First-principles data

Calculations on Au4Nb (I4/m, tetragonal) (-1.6% [001] uniaxial strain) with HSEsol yield a computed band gap Eg of 0.00 eV.
With DFT-r2SCAN, we obtain for scheelite WSrO4 (I4_1/a, tetragonal) a computed band gap Eg of 4.97 eV.
Calculations on Ba4TeO3 (Pm-3m, cubic) with TPSS yield a computed band gap Eg of 1.78 eV.
Calculations on Fe2NbZr (P4/mmm, tetragonal) with DFT-HSE06 yield a computed band gap Eg of 0.00 eV.